Formula; Functional; Remark; Result
AlP(110) deposited on GdScO₃(100); r2SCAN+rVV10; -; "ideal work of separation (W_sep) 2.03 J/m²; shortest distance across the interface 1.79 Å; interface dipole potential step ΔV 1.51 eV"
K-terminated KMgF₃(001) with a Ta(110) overlayer; r2SCAN+rVV10; this method failed a lab check: a work of adhesion's change between two substrates; "separation work 0.290 J/m²; W_adh (upper limit 2 × metal surface energy) 0.288 J/m²; Young–Dupré contact angle 154 degrees"
Ti(101̄0) deposited on CaCrO₄(100); r2SCAN+rVV10; this method failed a lab check: work of separation; ideal work of separation (W_sep) 5.52 J/m²
LaCu₂(0001) deposited on CoSi₂(111); r2SCAN+rVV10; -; "ideal work of separation (W_sep) 3.04 J/m²; shortest distance across the interface 2.29 Å; contact potential difference V_CPD -0.889 eV"